Simulation summary

Within PBE, Y₂CoIn₈ intermetallic (space group P4/mmm, no. 123) is found to have a mass density of 7.397 g/cc, an average distance from each atom to its closest neighbor of 3.012 angstrom, an a-axis lattice constant of 4.607 angstrom, a lattice parameter c of 12.22 angstrom and an avg. 1NN shell distance (In site) of 3.178 angstrom.
FeRu intermetallic (space group Pm3̄m, no. 221) (-1% (001) biaxial strain) was studied in PBEsol, where its mass density equals 10.44 g/cc, its average distance from each atom to its closest neighbor equals 2.531 angstrom, its shortest bond length from Ru to its first coordination sphere equals 2.531 angstrom, its distance from ruthenium to the furthest atom in its first coordination sphere equals 2.531 angstrom and its lattice strain perpendicular to the (001) planes equals 2.116 %.
In the lab, ZnO (zincite, P63mc) shows a density of 5.606 g/cm³. zinc oxide (ZnO) (space group P6₃mc, no. 186) was studied in PBE, where its mass density equals 5.485 g/cc, its average distance from each atom to its closest neighbor equals 1.999 angstrom, its a-axis lattice constant equals 3.272 angstrom, its lattice parameter c equals 10.63 angstrom and its average distance from the O site to its 4 nearest neighbors equals 2.000 angstrom.
Within PBE, C6 Si5 Ti1 (space group P3m1, no. 156) is found to have a mass density of 3.295 g/cc, an average distance from each atom to its closest neighbor of 1.908 angstrom, an a-axis lattice constant of 3.124 angstrom, a lattice parameter c of 15.52 angstrom and an average distance from the Ti site to its 4 nearest neighbors of 2.011 angstrom.
Within PBE, B1 In1 N2 (space group I4̄2d, no. 122) is found to have a mass density of 6.498 g/cc, an average distance from each atom to its closest neighbor of 1.763 angstrom, an a-axis lattice constant of 4.533 angstrom, a lattice parameter c of 7.643 angstrom and an average distance from the B site to its 4 nearest neighbors of 1.622 angstrom.
ordered AgNaCl₁.₅Br₀.₅ (space group Pmm2, no. 25) was studied in PBE, where its mass density equals 3.949 g/cc, its average distance from each atom to its closest neighbor equals 2.810 angstrom, its a-axis lattice constant equals 4.071 angstrom, its cell length b equals 5.788 angstrom, its lattice parameter c equals 7.995 angstrom and its average distance from the Na site to its 6 nearest neighbors equals 2.895 angstrom.
Within PBE, MoRh intermetallic (space group R3̄m, no. 166) is found to have a mass density of 11.11 g/cc, an average distance from each atom to its closest neighbor of 2.754 angstrom, an a-axis lattice constant of 2.754 angstrom, a lattice parameter c of 13.58 angstrom and an average distance from the Rh site to its 12 nearest neighbors of 2.760 angstrom.
ZrTaSi2 (space group Pmm2) was studied in PBE, where its mass density equals 8.039 g/cc, its average distance from each atom to its closest neighbor equals 2.670 angstrom, its a-axis lattice constant equals 3.745 angstrom, its cell length b equals 3.804 angstrom, its lattice parameter c equals 4.761 angstrom and its average distance from the Zr site to its 12 nearest neighbors equals 2.915 angstrom.